Task: estimate the PBEsol ΔSCF on HSE06 geometries result for an added O atom (bonded to 1 O at 1.44 Å, 1 Si at 1.74 Å and 1 Hf at 2.18 Å; 0.3 Å into the amorphous HfO2 from the interface) at interstitial O (charge 0; 0.3 Å into the amorphous HfO2 from the interface) in a stack of non-crystalline HfO₂ layer over a non-crystalline SiO₂ underlayer (remark: atoms' shifts narrowly missed their lab check; one small model of the interface; a lower structure may be missing; a final state kept from drawing electrons into an empty level).
Answer: core-level O 1s binding-energy shift (relative to the mean line inside the amorphous HfO2 without the defect) 3.13 eV, initial-state part of the O 1s shift (relative to the mean line inside the amorphous HfO2 without the defect) 2.64 eV and final-state (screening) part of the O 1s shift (relative to the mean line inside the amorphous HfO2 without the defect) 0.49 eV

Q: What does LAK ΔSCF on r²SCAN geometries give for an O atom (neighbours Ga at 1.92 Å (which has 4 O), In at 2.19 Å (6 O), In at 2.21 Å (5 O), In at 2.43 Å (6 O); 2.69 Å from the defect) at an O vacancy (charge +2; the missing O was bonded to 3 In and 1 Zn; nearest metals In at 2.2 Å, Zn at 2.4 Å, In at 2.4 Å, In at 2.5 Å and Zn at 2.8 Å) in a-InGaZnO (In:Ga:Zn = 2:1:3) (remark: not checked against measurements; a learned potential made the glass; without the cell's charged background, about 0.2 eV higher per unit of positive charge)?
A: The core-level O 1s binding-energy shift (relative to its element's mean in the defect-free film) is 0.74 eV.

Q: What does HSE06 ΔSCF on r²SCAN+rVV10 geometries give for an O atom (bonded to H and C; donating an H bond to O) of intact adsorbed acetylacetone (enol) on clean In₀.₅Ga₀.₅As(110) surface (surface concentration Γ = 0.69 nm⁻²) (remark: not checked against measurements; the alloy is an ordered stand-in; less sure, as electrons probably drifted into a level that the hole pulls down)?
A: The core-level O 1s binding-energy shift (relative to O bonded to H and C in gaseous Hacac) is -0.10 eV.

Q: What does LAK ΔSCF on r²SCAN geometries give for an O atom (of a hydroxyl; neighbours Zn at 2.06 Å (which has 4 O), In at 2.16 Å (5 O), In at 2.30 Å (6 O); H at 1.019 Å; 1.02 Å from the defect) at interstitial H (charge +1; as a hydroxyl; nearest metals Zn at 2.3 Å, Zn at 2.4 Å, In at 2.6 Å, In at 2.8 Å and In at 2.9 Å) in a-In-Zn-O (cation ratio In:Zn = 1:3) (remark: a learned potential made the glass; without the cell's charged background, about 0.2 eV higher per unit of positive charge)?
A: The core-level O 1s binding-energy shift (relative to its element's mean in the defect-free film) is 1.68 eV.

Q: What does PBEsol ΔSCF on r²SCAN+rVV10 geometries give for an O atom (bonded to C and Ge, and to Cu of the surface; O-C 1.42 Å, O-Ge 2.03 Å, O-surface Cu 1.99 Å; one of 2 alike) of intact adsorbed Ge(OMe)4 on clean Cu(111) surface (surface concentration Γ = 1.14 nm⁻²) (remark: not checked against measurements; at best metastable, as a reacted form is lower)?
A: The core-level O 1s binding-energy shift (relative to O bonded to C and Ge in gaseous Ge(OMe)4, after adding the adsorbate-free surface's work function) is -2.51 eV.

Task: estimate the PBEsol ΔSCF on r²SCAN+rVV10 geometries result for an O atom (bonded to C, and to Ga of the surface; accepting an H bond from O) of intact adsorbed hexafluoroacetylacetone (enol) on clean β-Ga₂O₃(010) surface (surface concentration Γ = 0.73 nm⁻²) (remark: not checked against measurements; the surface is metastable, as it has a lower form; at best metastable, as a reacted form is lower; a bond of the surface opens).
Answer: core-level O 1s binding-energy shift (relative to O bonded to C in gaseous Hhfac) -0.54 eV

Q: What does PBEsol ΔSCF on r²SCAN geometries give for Ba_Hf–S_O in monoclinic hafnium oxide (charge 0, on the O site with 3 Hf at 2.04 to 2.14 Å, atom: O with 2 Hf at 1.99 to 2.02 Å and 1 Ba at 2.62 Å, 2.6 Å from the defect) (remark: such values missed their lab check)?
A: The core-level O 1s binding-energy shift (relative to the same site in the perfect crystal) is -0.72 eV and the core-level O 1s binding-energy shift (relative to the mean over O's sites in the perfect crystal) is -0.95 eV.

Task: estimate the HSE06 ΔSCF on r²SCAN geometries result for an O atom (neighbours Zn at 1.97 Å (which has 4 O), Zn at 2.10 Å (5 O), In at 2.10 Å (6 O), In at 2.15 Å (5 O)) in amorphous In-Ga-Zn oxide (In:Ga:Zn = 5:1:3) (defect-free, quenched sample 6) (remark: not checked against measurements; a learned potential made the glass).
Answer: core-level O 1s binding-energy shift (relative to its element's mean in the defect-free film) -0.06 eV

Task: estimate the r²SCAN ΔSCF result for an O atom (of a hydroxyl; neighbours Ga at 1.96 Å (which has 5 O), In at 2.18 Å (6 O), In at 2.60 Å (4 O); H at 0.979 Å; 0.98 Å from the defect) at interstitial H (charge -1; as a hydroxyl; nearest metals Ga at 2.5 Å, In at 2.7 Å, Ga at 3.1 Å, In at 3.2 Å and Ga at 3.2 Å) in a-In-Ga-O (cation ratio In:Ga = 1:2) (remark: a learned potential made the glass; the structure isn't a minimum in HSE06; metals trap two of the electrons, and in HSE06 such forms are almost never as stable as charge +1; includes a lasting rearrangement of the glass; without the cell's charged background, about 0.2 eV higher per unit of positive charge).
Answer: core-level O 1s binding-energy shift (relative to its element's mean in the defect-free film) 0.75 eV

Q: What does r²SCAN ΔSCF give for Cl_O–Nb_Zr in baddeleyite (zirconia) (charge -2, on the O site with 3 Zr at 2.05 to 2.16 Å, atom: O with 3 Zr at 2.04 to 2.28 Å and 1 Nb at 2.23 Å, 2.2 Å from the defect) (remark: such values missed their lab check)?
A: The core-level O 1s binding-energy shift (relative to the same site in the perfect crystal) is -0.75 eV, the core-level O 1s binding-energy shift (relative to the mean over O's sites in the perfect crystal) is -0.53 eV, the initial-state part of the O 1s shift (relative to the same site in the perfect crystal) is -0.54 eV and the final-state (screening) part of the O 1s shift (relative to the same site in the perfect crystal) is -0.21 eV.

Q: What does PBEsol ΔSCF on r²SCAN+rVV10 geometries give for an O atom (bonded to Mo; accepting an H bond from O; one of 2 alike) of intact adsorbed MoO2Cl2 on (OH + H)/Ge(100)-(2×1) (one pair per dimer, all OH on one side of the row) (surface concentration Γ = 0.78 nm⁻²) (remark: not checked against measurements; less sure, as electrons probably drifted into a level that the hole pulls down)?
A: The core-level O 1s binding-energy shift (relative to O bonded to Mo in gaseous MoO2Cl2) is -2.64 eV.

Q: What does LAK ΔSCF on r²SCAN geometries give for an O atom (neighbours Zn at 1.98 Å (which has 4 O), In at 2.11 Å (6 O), In at 2.18 Å (6 O), In at 2.19 Å (5 O); 2.28 Å from the defect) at an O vacancy (charge +2; the missing O was bonded to 3 In and 1 Zn; nearest metals In at 2.2 Å, In at 2.4 Å, In at 2.4 Å, Zn at 2.9 Å and Ga at 3.5 Å) in amorphous In-Ga-Zn oxide (In:Ga:Zn = 2:1:1) (remark: not checked against measurements; a learned potential made the glass; includes a lasting rearrangement of the glass; without the cell's charged background, about 0.2 eV higher per unit of positive charge)?
A: The core-level O 1s binding-energy shift (relative to its element's mean in the defect-free film) is 0.15 eV.

Task: estimate the PBEsol ΔSCF on r²SCAN geometries result for an O atom (bonded to 3 Hf at 2.02 to 2.20 Å; 2.4 Å from the defect's centre; 3.2 Å into the monoclinic HfO2(001) from the electrode's outer plane) at an O vacancy (0.9 Å outside the electrode's outer plane) in a stack of monoclinic HfO2(001) between TiN(111) electrodes (remark: atoms' shifts narrowly missed their lab check; one small model of the interface; the shift's zero is unsure by a few tenths of an eV).
Answer: core-level O 1s binding-energy shift (relative to the mean line 3 to 5.5 Å from the metal in the monoclinic HfO2(001) without the defect) -0.29 eV, initial-state part of the O 1s shift (relative to the mean line 3 to 5.5 Å from the metal in the monoclinic HfO2(001) without the defect) -0.15 eV and final-state (screening) part of the O 1s shift (relative to the mean line 3 to 5.5 Å from the metal in the monoclinic HfO2(001) without the defect) -0.14 eV

Task: estimate the HSE06 ΔSCF on r²SCAN geometries result for an O atom (neighbours Ga at 1.81 Å (which has 4 O), Ga at 1.90 Å (3 O), Zn at 1.96 Å (4 O); 3.1 Å from the defect) at an O vacancy (charge 0; the missing O was bonded to 3 Ga; nearest metals Ga at 1.5 Å, Ga at 1.5 Å, Ga at 2.4 Å, Ga at 2.9 Å and Ga at 3.3 Å) in a-Ga-Zn-O (cation ratio Ga:Zn = 5:1) (remark: not checked against measurements; a learned potential made the glass).
Answer: core-level O 1s binding-energy shift (relative to its element's mean in the defect-free film) -0.50 eV

Task: estimate the r²SCAN ΔSCF on HSE06 geometries result for an O atom (bonded to 1 Si at 1.62 Å, 1 Hf at 2.14 Å and 1 Zr at 2.22 Å; 2.6 Å from the defect's centre; at the interface) at an O vacancy with added N (charge -1; 0.3 Å into the orthorhombic Hf0.5Zr0.5O2 from the interface) in a stack of Hf₀.₅Zr₀.₅O₂ (orthorhombic, (100) orientation) on SiO₂ (amorphous) (remark: atoms' shifts narrowly missed their lab check; one small model of the interface; the alloy is an ordered stand-in).
Answer: core-level O 1s binding-energy shift (relative to the mean line inside the orthorhombic Hf0.5Zr0.5O2 without the defect) 0.16 eV

Q: What does r²SCAN ΔSCF give for an O atom (bonded to 2 Hf at 2.02 to 2.06 Å and 1 Mg at 2.06 Å; bonded to the added Mg; 4.5 Å into the monoclinic HfO2(010) from the electrode's outer plane) at Mg on Hf's site (3.2 Å into the monoclinic HfO2(010) from the electrode's outer plane) in a stack of Mo(110)/m-HfO₂(010)/Mo(110) stack with 5.6 extra O atoms per nm² (remark: atoms' shifts narrowly missed their lab check; one small model of the interface)?
A: The core-level O 1s binding-energy shift (relative to the same atom without the defect) is -0.53 eV.

Q: What does r²SCAN ΔSCF on r²SCAN+rVV10 geometries give for an O atom (bonded to C and Si, and to Ga of the surface; one of 2 alike) of intact adsorbed Si(OEt)4 on clean GaAs(110) surface (surface concentration Γ = 0.74 nm⁻²) (remark: not checked against measurements)?
A: The core-level O 1s binding-energy shift (relative to O bonded to C and Si in gaseous Si(OEt)4) is 0.50 eV, the initial-state part of the O 1s shift (relative to O bonded to C and Si in gaseous Si(OEt)4) is 2.46 eV and the final-state (screening) part of the O 1s shift (relative to O bonded to C and Si in gaseous Si(OEt)4) is -1.96 eV.

Task: estimate the PBEsol ΔSCF on HSE06 geometries result for an O atom (bonded to 1 W at 1.78 Å and 1 Zn at 2.15 Å with an angle of 102°; bonded to the added W; 6.3 Å into the amorphous In3GaZn2O8 from the other interface) at W on In's site with added H (charge +3; spin moment 1 μB; 7.0 Å into the amorphous In3GaZn2O8 from the interface) in a stack of non-crystalline Al₂O₃ layer over a non-crystalline In₃GaZn₂O₈ underlayer (remark: atoms' shifts narrowly missed their lab check; one small model of the interface; the mean of any spin-split line; includes a wider rearrangement of the stack).
Answer: core-level O 1s binding-energy shift (relative to the mean line inside the amorphous In3GaZn2O8 without the defect) 1.08 eV

Q: What does PBEsol ΔSCF on r²SCAN geometries give for Au on Ti's site in tetragonal SrTiO3 in I4/mcm (charge -3, atom: O with 1 Ti at 1.86 Å, 1 Au at 1.98 Å and 2 Sr at 2.36 to 2.45 Å, 2.0 Å from the defect) (remark: such values missed their lab check)?
A: The core-level O 1s binding-energy shift (relative to the same site in the perfect crystal) is 0.21 eV and the core-level O 1s binding-energy shift (relative to the mean over O's sites in the perfect crystal) is 0.21 eV.

Q: What does HSE06 ΔSCF on r²SCAN geometries give for an O atom (neighbours Zn at 1.91 Å (which has 4 O), Zn at 1.92 Å (4 O), Zn at 1.95 Å (4 O), Zn at 2.49 Å (5 O); 2.72 Å from the defect) at interstitial H (charge -1; as H on metal; nearest metals Zn at 1.6 Å, Zn at 1.9 Å, Zn at 2.1 Å, Zn at 3.0 Å and Zn at 3.1 Å) in a-In-Zn-O (cation ratio In:Zn = 1:5) (remark: not checked against measurements; a learned potential made the glass; usually not the lowest form at this charge; without the cell's charged background, about 0.2 eV higher per unit of positive charge)?
A: The core-level O 1s binding-energy shift (relative to its element's mean in the defect-free film) is -0.68 eV.

Task: estimate the r²SCAN ΔSCF result for a random atom in a-InGaZnO (In:Ga:Zn = 3:1:1) (undefected) (remark: not checked against measurements; a learned potential made the glass).
Answer: core-level O 1s binding-energy shift (relative to its element's mean in the defect-free film, mean over 64 sites) -0.01 eV, core-level O 1s binding-energy shift (relative to its element's mean in the defect-free film, lowest of 64 sites) -0.74 eV, core-level O 1s binding-energy shift (relative to its element's mean in the defect-free film, highest of 64 sites) 0.94 eV, scatter (1σ) of the core-level O 1s binding-energy shift (over 64 sites) 0.39 eV, core-level O 1s binding-energy shift (relative to its element's mean in the defect-free film, mean over the 15 sites where it's bonded to 2 In and 1 Ga) 0.00 eV and core-level O 1s binding-energy shift (relative to its element's mean in the defect-free film, mean over the 7 sites where it's bonded to 2 In, 1 Ga and 1 Zn) 0.20 eV

Q: What does LAK ΔSCF on r²SCAN geometries give for an O atom (neighbours Ga at 1.94 Å (which has 5 O), In at 2.14 Å (6 O), Zn at 2.14 Å (4 O), In at 2.17 Å (6 O); 4.0 Å from the defect) at an O vacancy holding one H (charge +1; as H on metal; the missing O was bonded to 2 Ga and 1 Zn; nearest metals Ga at 1.7 Å, Ga at 1.7 Å, Zn at 2.6 Å, Ga at 3.5 Å and Zn at 3.5 Å) in amorphous In-Ga-Zn oxide (In:Ga:Zn = 2:3:1) (remark: not checked against measurements; a learned potential made the glass; includes a lasting rearrangement of the glass; without the cell's charged background, about 0.2 eV higher per unit of positive charge)?
A: The core-level O 1s binding-energy shift (relative to its element's mean in the defect-free film) is -0.10 eV.

Q: What does PBEsol ΔSCF on r²SCAN+rVV10 geometries give for an O atom (in C5HF6O2; bonded to C, and to Y of the surface; one of 2 alike) of reacted hexafluoroacetylacetone (enol) (split into C5HF6O2 (on Y) and H (on O)) on hydroxyl-terminated bixbyite Y₂O₃(111) with 3.1 bridging OH groups per square nanometer (surface concentration Γ = 0.52 nm⁻²) (remark: not checked against measurements; other products may be lower; less sure, as electrons probably drifted into a level that the hole pulls down)?
A: The core-level O 1s binding-energy shift (relative to O bonded to C in gaseous Hhfac) is -2.71 eV.

Q: What does r²SCAN ΔSCF on HSE06 geometries give for an O atom (bonded to 1 H at 1.00 Å, 1 Hf at 2.22 Å and 2 In at 2.31 to 2.35 Å; bonded to the added H; 0.7 Å into the amorphous In2O3 from the interface) at interstitial H (charge +1; 1.0 Å into the amorphous In2O3 from the interface) in a stack of non-crystalline HfO₂ layer over a non-crystalline In₂O₃ underlayer (remark: atoms' shifts narrowly missed their lab check; one small model of the interface)?
A: The core-level O 1s binding-energy shift (relative to the same atom without the defect) is 1.79 eV.

Q: What does HSE06 ΔSCF give for an O atom (bonded to 1 Si at 1.62 Å and 1 Al at 1.70 Å with an angle of 139°; bonded to the added Al; at the Si0.75Ge0.25/SiO2 interface at the channel's upper face) at a Si dangling bond (backed by one Ge, one O and one Si) with Al in place of the Si (charge 0; 0.7 Å into the Si0.75Ge0.25 from the Si0.75Ge0.25/SiO2 interface at the channel's upper face) in a stack of HfO₂/SiO₂ gate stack on Si₀.₇₅Ge₀.₂₅(001) biaxially strained to Si (remark: atoms' shifts narrowly missed their lab check; one small model of the interface; the alloy is an ordered stand-in)?
A: The core-level O 1s binding-energy shift (relative to the same atom without the defect) is -0.65 eV.

Q: What does r²SCAN ΔSCF on HSE06 geometries give for an O atom (bonded to 3 Zn at 1.97 to 2.06 Å and 1 In at 2.07 Å; 4.4 Å from the defect's centre; 2.8 Å into the amorphous InGaZn4O7 from the interface) at an O vacancy (charge +2; 0.6 Å into the amorphous InGaZn4O7 from the interface) in a stack of non-crystalline HfO₂ layer over a non-crystalline InGaZn₄O₇ underlayer (remark: atoms' shifts narrowly missed their lab check; one small model of the interface; includes a wider rearrangement of the stack)?
A: The core-level O 1s binding-energy shift (relative to the same atom without the defect) is 0.80 eV.

Task: estimate the r²SCAN ΔSCF result for La on Hf's site next to Mg on Hf's site in HfZrO4 in Pc (polar orthorhombic phase, Hf and Zr in alternate (001) planes, charge -1, atom: O with 1 O at 1.51 Å, 1 Hf at 2.18 Å, 1 Mg at 2.23 Å and 1 Zr at 2.38 Å, 2.2 Å from the defect) (remark: such values missed their lab check).
Answer: core-level O 1s binding-energy shift (relative to the same site in the perfect crystal) 2.50 eV, core-level O 1s binding-energy shift (relative to the mean over O's sites in the perfect crystal) 2.28 eV, initial-state part of the O 1s shift (relative to the same site in the perfect crystal) 2.42 eV and final-state (screening) part of the O 1s shift (relative to the same site in the perfect crystal) 0.08 eV

Task: estimate the HSE06 ΔSCF on r²SCAN geometries result for an O atom (neighbours Zn at 1.97 Å (which has 4 O), In at 2.20 Å (3 O), In at 2.23 Å (6 O), In at 2.41 Å (6 O); 2.62 Å from the defect) at an O vacancy (charge 0; the missing O was bonded to 1 In and 2 Zn; nearest metals In at 1.3 Å, Zn at 1.7 Å, Zn at 2.7 Å, Zn at 2.8 Å and Zn at 3.2 Å) in a-InGaZnO (In:Ga:Zn = 5:1:6) (remark: not checked against measurements; a learned potential made the glass; includes a lasting rearrangement of the glass).
Answer: core-level O 1s binding-energy shift (relative to its element's mean in the defect-free film) 0.10 eV

Q: What does PBEsol ΔSCF on HSE06 geometries give for an O atom (bonded to 2 Si at 1.61 to 1.68 Å with an angle of 119°; 3.2 Å from the defect's centre; 0.6 Å into the Si from the interface) at a Si dangling bond (backed by three Si, a model of the Pb1 centre) with P in place of the Si (charge 0; 0.9 Å into the Si from the interface) in a stack of (001)Si/Si₄O₅N₂ structure (remark: atoms' shifts narrowly missed their lab check; one small model of the interface)?
A: The core-level O 1s binding-energy shift (relative to the same atom without the defect) is 0.08 eV, the initial-state part of the O 1s shift (relative to the same atom without the defect) is 0.08 eV and the final-state (screening) part of the O 1s shift (relative to the same atom without the defect) is 0.00 eV.

Task: estimate the r²SCAN ΔSCF on HSE06+D3(BJ) geometries result for an O atom (bonded to 3 Hf at 2.02 to 2.13 Å; 1.8 Å from the defect's centre; 3.3 Å into the amorphous HfO2 from the interface) at an O vacancy (charge +2; 4.2 Å into the amorphous HfO2 from the interface) in a stack of monolayer MoS₂ capped with amorphous HfO₂ (remark: atoms' shifts narrowly missed their lab check; one small model of the interface).
Answer: core-level O 1s binding-energy shift (relative to the same atom without the defect) 1.10 eV

Q: What does HSE06 ΔSCF on r²SCAN geometries give for an O atom (neighbours Ga at 1.86 Å (which has 4 O), In at 2.09 Å (5 O), In at 2.22 Å (5 O); 2.57 Å from the defect) at an O vacancy (charge 0; the missing O was bonded to 3 In and 1 Ga; nearest metals Ga at 1.6 Å, In at 2.0 Å, In at 2.3 Å, In at 2.7 Å and Ga at 3.4 Å) in a-In-Ga-O (cation ratio In:Ga = 3:1) (remark: not checked against measurements; a learned potential made the glass; it may ionize in a larger cell)?
A: The core-level O 1s binding-energy shift (relative to its element's mean in the defect-free film) is 0.01 eV.

Task: estimate the HSE06 ΔSCF on r²SCAN geometries result for an O atom (neighbours Ga at 1.81 Å (which has 4 O), Ga at 1.87 Å (4 O), Ga at 1.99 Å (5 O); 3.29 Å from the defect) at an O vacancy holding one H (charge +1; as H on metal; the missing O was bonded to 2 In and 1 Ga; nearest metals In at 1.9 Å, In at 2.1 Å, Ga at 2.7 Å, Ga at 3.1 Å and Ga at 3.4 Å) in amorphous In-Ga-Zn oxide (In:Ga:Zn = 3:2:1) (remark: not checked against measurements; a learned potential made the glass; without the cell's charged background, about 0.2 eV higher per unit of positive charge).
Answer: core-level O 1s binding-energy shift (relative to its element's mean in the defect-free film) 0.43 eV